Relaxed structures from a DFT study of a free-standing (100) film of 5 cation layers cut from tetragonal (P42/nmc) ZrO2; indexed on a 3.6 × 3.6 × 5.2 Å cell, bare

They can include metastable forms, forms that only their symmetry keeps from distorting, and reference structures, such as a clean host or a free molecule. Many lattices were held, and may come from another functional. Learned potentials proposed many of the starting structures, and made any amorphous part.

A film (20 O and 10 Zr atoms), relaxed in r2SCAN+rVV10:
30
Lattice="5.2038 0 0 0 7.1895 0 0 0 22.4" pbc="T T F"
O 3.367 1.778 6.99
O 1.162 5.133 7.33
O 3.614 5.463 7.621
Zr 2.56 0.15 7.745
O 1.096 1.834 7.819
Zr 2.444 3.536 7.769
Zr 5.145 5.377 8.943
O 3.906 0.27 9.31
O 3.91 3.37 9.268
O 1.299 6.961 9.426
O 1.314 3.806 9.55
Zr 0.223 1.807 9.61
O 1.865 1.773 10.841
O 4.3 5.374 10.935
Zr 2.837 0.003 11.2
Zr 2.843 3.6 11.2
O 4.302 1.827 11.464
O 1.865 5.425 11.559
Zr 0.222 5.393 12.791
O 1.312 3.394 12.855
O 1.298 0.235 12.969
O 3.909 3.832 13.133
O 3.903 6.933 13.092
Zr 5.147 1.821 13.455
Zr 2.447 3.667 14.631
O 1.091 5.365 14.582
Zr 2.552 7.062 14.656
O 3.626 1.742 14.782
O 1.179 2.04 15.064
O 3.359 5.428 15.41
